DFT results

| compound | space group | system | theory | remark | core-level B 1s binding-energy shift (relative to the perfect crystal) [eV] |
|---|---|---|---|---|---|
| h-BN | P63/mmc | C on B's site, at the measured lattice, charge -1, atom: B with 3 N at 1.43 to 1.46 Å, 2.5 Å from the defect | HSE06 ΔSCF on r2SCAN geometries | such values missed their lab check, which had only other elements | -1.75 |